Calculations on an excess Rh atom in non-crystalline TeO$_2$ (in the 0 charge state, mean over the most stable site of each cell) with DD-PBE0 on r²SCAN geometries (remark: not checked against measurements; a learned potential made the glass) yield a solution energy referenced to the isolated Rh atom of -3.41 eV.